First-principles data

Crystal & Case & Method & Remark & Result \\
\hline
ZrCp(NMe2)3 adsorbed on TiN(111), with a full layer of O in the places of the next N, and H on one O in three & intact molecule, surface coverage 0.62 nm^-2 & r2SCAN+rVV10 & an idealized termination; at best metastable, as a reacted form is lower in r2SCAN+rVV10 & d_min(C_ads···H_surf), nonbonded 2.32 angstrom; largest Δr(Zr–C) upon adsorption 0.052 angstrom; largest Δr(Zr–N) upon adsorption -0.013 angstrom; largest change in C-C bond length on adsorption 0.011 angstrom \\
CsCl-type RhZn & at the r2SCAN equilibrium geometry & r2SCAN + Boltzmann transport with a constant mean free path & this method missed its lab check & ordinary Hall effect (OHE) coefficient at 295 K (weak field, negative for electrons) 1.59 ×10⁻¹⁰ m³/C \\